La₄Bi₂N₂S (C2/m, No. 12) was studied in r2SCAN+rVV10, where its elastic constant (C46) equals -1.9 GPa. Within r2SCAN, K₂Ag₃F₈ (P4/mmm, No. 123) is found to have a plasma frequency of 2.53 eV, a rms Fermi velocity of 3.96 ×10⁵ m/s, a resistivity times mean free path of 32.8 ×10⁻¹⁶ Ω m², a lowest plasma frequency of 1.05 eV, a highest plasma frequency of 3.00 eV and a resistivity times mean free path along best axis of 24.0 ×10⁻¹⁶ Ω m². Within r2SCAN, CuO (C2/m, No. 12) is found to have a log moment slope with log volume of 0.19 and a hydrostatic bulk modulus of 134 GPa. YNi₂Sn₃ (I4/mmm, No. 139) was studied in r2SCAN, where its resistivity times mean free path along worst axis equals 36.4 ×10⁻¹⁶ Ω m². GaSiSe₃ (P-31m, No. 162) was studied in r2SCAN+rVV10, where its electron density of states mass equals 0.28 m_e, its effective density of conduction states at 300 K equals 3.7e+18 per cm³, its distance to the next conduction band equals 0.10 eV, its hole mass equals 1.0 m_e, its hole density of states mass equals 4.7 m_e and its effective density of valence states at 300 K equals 2.6e+20 per cm³. NaAgS₅ (P2/c, No. 13) was studied in r2SCAN+rVV10, where its electron density of states mass equals 0.71 m_e, its effective density of conduction states at 300 K equals 1.5e+19 per cm³, its distance to the next conduction band equals 0.46 eV, its hole mass equals 1.7 m_e, its hole density of states mass equals 2.4 m_e and its effective density of valence states at 300 K equals 9.5e+19 per cm³. ScMgRuCu (F-43m, No. 216) was studied in r2SCAN, where its absorption of a small sphere in water (400 to 700 nm) equals 20 μm²/μm³ and its absorption of a small sphere in water (700 to 1350 nm) equals 4.8 μm²/μm³. Within r2SCAN+rVV10, Te₆O₁₁Cl₂ (Cmcm, No. 63) is found to have an electron mass (along b) of 1.1 m_e, an electron mass (along c) of 1.8 m_e and an electron mass (along a) of 2.6 m_e. Within r2SCAN+rVV10, C₈H₁₂CuN₆O₈ (P2₁/c, No. 14) is found to have an electron density of states mass of 18 m_e, an effective density of conduction states at 300 K of 1.9e+21 per cm³, a distance to the next conduction band of its spin of 0.98 eV, a hole mass of 26 m_e, a hole density of states mass of 11 m_e and an effective density of valence states at 300 K of 9.8e+20 per cm³. RuTa₃Se₈ (Imm2, No. 44) was studied in r2SCAN+rVV10, where its volume equals 22 Å³/atom. CuIn2AsSe2 (I-4m2) was studied in r2SCAN+rVV10, where its field gradient Vzz (Cu) equals 0.12 ×10²¹ V/m², its field gradient's asymmetry (Cu) equals 0.00, its quadrupole coupling size (Cu) equals 0.632 MHz, its highest NQR line (Cu) equals 0.316 MHz, its field gradient Vzz (In) equals 3.74 ×10²¹ V/m² and its field gradient's asymmetry (In) equals 0.82. Within r2SCAN, Na₂LiUSe₄ (Fmmm, No. 69) is found to have a formation energy of -1.4 eV/atom. Within r2SCAN, Nb2Pd9Au (P4/mmm) is found to have an interband ε2 (3 eV) of 25 and an interband ε2 (5 eV) of 6.6. Within r2SCAN, CaSn(PO4)2 (P-3) is found to have a mean electron effective mass of 0.63 m_e. Within r2SCAN, Cm4SiS3 (I4/mmm) is found to have a nearest neighbours (Cm–Si) of 2.85 Å and a nearest neighbours (Cm–S) of 2.86 Å. Pd5AgZn4 (P4/mmm) was studied in r2SCAN, where its absorption of a small sphere in water (400 to 700 nm) equals 24 μm²/μm³ and its absorption of a small sphere in water (700 to 1350 nm) equals 4.9 μm²/μm³. Within r2SCAN, Ca₂Ir₃Al₉ (C2/c, No. 15) is found to have a plasma frequency of 3.35 eV, a rms Fermi velocity of 4.53 ×10⁵ m/s, a resistivity times mean free path of 21.5 ×10⁻¹⁶ Ω m², a lowest plasma frequency of 2.09 eV, a highest plasma frequency of 3.96 eV and a resistivity times mean free path along best axis of 16.4 ×10⁻¹⁶ Ω m². La₆As₂P₃Te (C2/m, No. 12) was studied in r2SCAN+rVV10, where its shear modulus equals 44.1 GPa, its Young's modulus equals 110 GPa, its Poisson ratio equals 0.25, its density equals 5.71 g/cm³, its hydrostatic bulk modulus equals 73.7 GPa and its universal anisotropy index equals 0.96. Within r2SCAN, Zr6RhSn2 (P-62m) is found to have a permittivity at 633 nm (ε1) of -0.72 and a permittivity at 633 nm (ε2) of 20. Within r2SCAN, Ti₄Nb₂In (C2/m, No. 12) is found to have a mean Bader basin volume (Ti) of 14.6 Å³, a mean Bader basin volume (Nb) of 21.6 Å³ and a mean Bader basin volume (In) of 26.2 Å³. Rb2UIBr5 (Cm) was studied in r2SCAN+U, where its mean Bader charge (Rb) equals 0.88 e, its mean Bader charge (U) equals 2.21 e, its mean Bader charge (I) equals -0.63 e and its mean Bader charge (Br) equals -0.67 e. Within r2SCAN, Ti₅Pd₃ (P4/mmm, No. 123) is found to have a bulk modulus of 152 GPa. Ti3Ni4Al (P4/mmm) was studied in r2SCAN, where its reflectance (450 nm) equals 49 %, its reflectance (550 nm) equals 45 %, its reflectance (633 nm) equals 41 % and its reflectance (650 nm) equals 41 %. Y₃Mg₃PdAu₂ (P-62m, No. 189) was studied in r2SCAN, where its reflectance (450 nm) equals 49 %, its reflectance (550 nm) equals 66 %, its reflectance (633 nm) equals 62 % and its reflectance (650 nm) equals 61 %.